DFT results

reaction TiF₄* + SiI₃* → TiF₃* + SiFI₃* on the Si/Ti-terminated Ti₅Si₃(0001) surface by optB88-vdW//rev-vdW-DF2 (remark: the same calculation in rev-vdW-DF2 missed its lab check; the program warned about an electronic state) -> activation energy relative to the separately adsorbed reactants 1.84 eV
the reaction MoF5* + H* → MoF4* + HF* on Mo(110) precovered with 10.7 H per nm², 1.12 nm² cell by rev-vdW-DF2 (remark: this method missed its lab check on clean surfaces' barriers; an adsorbed state may be short-lived; only an estimate, as no saddle converged) -> activation energy relative to the separately adsorbed reactants 1.72 eV
reaction Ru(Me-amd)2(CO)2* + O* → Ru(Me-amd)2(CO)* + CO2* on Ru(0001), Me-amd: N,N'-dimethylacetamidinate by r2SCAN+rVV10//rev-vdW-DF2 (remark: the same calculation in rev-vdW-DF2 missed its lab check; the saddle is only one stage's, and another may be higher; a lower path, on which other bonds change too, may exist; the barrier may be far too high, as the path may not begin at the reactant's lowest pose; DFT didn't follow the whole path) -> activation energy relative to the separately adsorbed reactants 2.39 eV
reaction Hf(N(CH3)2)4* + H* → Hf(N(CH3)2)3* + HN(CH3)2* on Si-terminated HfSi(210) (axes b < c < a) by RPBE//rev-vdW-DF2 (remark: the saddle is only one stage's, and another may be higher; DFT didn't follow the whole path) -> activation energy relative to the separately adsorbed reactants 0.96 eV
surface step Si₂H₆* + Br* → SiH₃SiH₂* + HBr* on the Si-terminated NbSi₂(10-12) surface carrying 6.5 preadsorbed Br per nm², slab area 1.53 × 10⁻¹⁴ cm² per cell by r2SCAN+rVV10//rev-vdW-DF2 (remark: the same calculation in rev-vdW-DF2 missed its lab check on clean surfaces' barriers; the surface itself rearranges; an adsorbed state may be short-lived; the barrier may be too high, as the path starts above the reactants' lowest state; the layer rearranges into a higher form than its reference, and a lower one may exist) -> activation energy relative to the separately adsorbed reactants 2.29 eV
MoO₂Br₂* + H* -> MoO₂Br* + HBr* on Mo/Si-terminated tetragonal MoSi₂ (110) by rev-vdW-DF2 (remark: this method missed its lab check; the saddle is mainly another motion than the bond's breaking) -> activation energy relative to the separately adsorbed reactants 1.50 eV
surface reaction between Al(CH₃)₂* and WBr₅* giving Al(CH₃)₂Br* and WBr₄* on tungsten (110) by optB88-vdW//rev-vdW-DF2 (remark: the same calculation in rev-vdW-DF2 missed its lab check; the saddle is mainly another motion than the bond's breaking; a reactant or product has no intact minimum; further bonds break past the saddle) -> activation energy relative to the separately adsorbed reactants 0.13 eV
the reaction Al(CH3)3Cl* + ZrCl3* → Al(CH3)2Cl* + Zr(CH3)Cl3* on Al-terminated D023-ZrAl3(110) by r2SCAN+rVV10//rev-vdW-DF2 (remark: the same calculation in rev-vdW-DF2 missed its lab check; the path's real top is probably higher; only an estimate, as no saddle converged) -> activation energy relative to the separately adsorbed reactants 0.11 eV
reaction of adsorbed 1,5-cyclooctadiene with adsorbed O to give cyclo[CCH₂CH₂CHCHCH₂CH₂CH]* and OH* on Rh(100), cod: 1,5-cyclooctadiene by rev-vdW-DF2 (remark: this method missed its lab check) -> activation energy relative to the separately adsorbed reactants 0.88 eV
surface step MoBr₄* + H* → MoBr₃* + HBr* on the Si-terminated Mo₃Si(110) surface carrying 14.8 preadsorbed H per nm², slab area 1.35 × 10⁻¹⁴ cm² per cell by r2SCAN+rVV10//rev-vdW-DF2 (remark: the same calculation in rev-vdW-DF2 missed its lab check on clean surfaces' barriers; the layer rearranges into a higher form than its reference, and a lower one may exist; an adsorbed state may be short-lived; the barrier may be too high, as the path starts above the reactants' lowest state) -> activation energy relative to the separately adsorbed reactants 2.19 eV
the reaction Ir(EtCp)(cod)* + H* → Ir(cod)* + EtCpH* on Ir(211), EtCpH: 1-ethylcyclopentadiene, cod: 1,5-cyclooctadiene by RPBE//rev-vdW-DF2 (remark: an adsorbate's ring lies on the surface, and has nearly left its metal; the saddle is only one stage's, and another may be higher; the barrier may be far too high, as the path may not begin at the reactant's lowest pose; DFT didn't follow the whole path) -> activation energy relative to the separately adsorbed reactants 1.43 eV
reaction HF* + O* → OH* + F* on Al/Cu-terminated η2-CuAl(001) (axes b < c < a) by r2SCAN+rVV10//rev-vdW-DF2 (remark: the same calculation in rev-vdW-DF2 missed its lab check) -> activation energy relative to the separately adsorbed reactants 0.05 eV